Simulation summary

- PdAu4Cu3Sn4 in C2/m, uniaxial [010] strain of -0.8%: WC calculated band gap 0.0 eV
- table salt (NaCl): LDA mean electronic relative permittivity 2.679, long-wavelength refractive index (mean over directions) 1.637, birefringence (extraordinary less ordinary index) 0.000; vs observed: electronic permittivity = 2.25 (cubic), refractive index = 1.54 (rock salt, at 2000 nm)
- Pb2NiWO6 in Fm-3m: r2SCAN net moment 0.2 μB/atom
- CdZn3S2Te2 in Cmm2: r2SCAN calculated smallest direct gap 1.165 eV
- Na2Hf3Cl8 in R3m, +4.5% equibiaxial strain in (11-20): r2SCAN mean in-plane stress, positive in tension 2.734 GPa
- cubic perovskite RbZnF3 in Pm-3m, +2% biaxial strain in the (110) plane: PBE+D3 mean electron mass 0.45 m_e
- KLaHf2O6 in Pmm2: PBEsol volume 14 Å³/atom
- hafnium(IV) telluride (HfTe2) in P-3m1: LDA lowest optical phonon at the zone centre (negative if imaginary) 106.1 cm⁻¹
- ordered MoS0.75Se1.25 in Pm, uniaxial [100] strain of +1%: PBE+D3(BJ) hole mass (harmonic mean over directions) 0.836 m_e, energy relative to the unstrained cell 1.011 meV/atom, uniaxial stress, positive in tension 1.828 GPa
- rhombohedral dichromium trisulfide: PW91 net moment 0.0 μB/atom
- BaAlS2F in P4/mmm: LDA shear modulus (Hill average) 59.99 GPa, Young's modulus (Hill average) 145.8 GPa, elastic constant C11 160.5 GPa, elastic constant C12 47.37 GPa, elastic constant C13 53.01 GPa, elastic constant C33 141.6 GPa
- La5YO9 in P3m1: PBE energy of formation -3.4 eV/atom